Computed values

Calculations on a diamond cubic silicon(111) slab (hydrogen-terminated film, 15.8 Å thick) with DFT-PBE yield an ionization potential of 4.75 eV.

With DFT-PBEsol, we obtain for a Ga2AlAsSb2(100) slab (Imm2) (8.6-Å-thick slab) an ionization potential of 4.67 eV.

Calculations on a sheet of In2SeS (P-3m1) (2 layers) with PBE+D3(BJ) yield an ionization potential of 5.78 eV.

Calculations on an In2PAs(110) slab (I-42d) (8.6-Å-thick slab) with DFT-r2SCAN yield an ionization potential of 5.30 eV.

With DFT-HSE06, we obtain for a HgZnTe2(11-20) slab (R3m) (8.9-Å-thick slab) an ionization potential of 5.53 eV.

Calculations on a two-dimensional (2D) nanosheet of Al5Ga3Te4Se4 with DFT-PBE (remark: doubtful) yield an ionization potential of 5.08 eV.

With DFT-PBE, we obtain for a (101)-oriented surface of cadmium indium selenide (CdIn2Se4) (I-42m) (5.2-Å-thick slab) an ionization potential of 6.05 eV.

With HSE06@PBE, we obtain for the (010) surface of In2AlPAs2 (Cm) (4.2 Å film) an ionization potential of 5.79 eV.

Calculations on a HfSnO4(010) slab (Cmmm) (13.6-Å-thick slab) with LAK yield an ionization potential of 7.72 eV.

Calculations on the (110) surface of half-Heusler LiCdAs (F-43m) (8.9 Å film) with DFT-r2SCAN yield an ionization potential of 4.43 eV.

With revPBE+D3, we obtain for a Cd2Hg2ZnS5(100) slab (Imm2) (4.1-Å-thick slab) an ionization potential of 5.70 eV.

Calculations on the (110) surface of AgAlTe2 (I-42d) (11.0 Å film) with HSE06@PBE yield an ionization potential of 5.87 eV.

Calculations on a (100)-oriented surface of HZO (HfZrO4) (Pmmn) (7.2-Å-thick slab) with DFT-PBEsol yield an ionization potential of 5.87 eV.

With PBE+D3(BJ), we obtain for a sheet of CdZnP2S6 (C2) (2 layers) an ionization potential of 6.13 eV.

Calculations on a Sr3As4(010) slab (Fdd2) (13.3-Å-thick slab) with WC yield an ionization potential of 3.37 eV.

Calculations on an InAlO3(10-10) slab (P63/mmc) (11.3-Å-thick slab) with PBE0@PBE yield an ionization potential of 7.21 eV.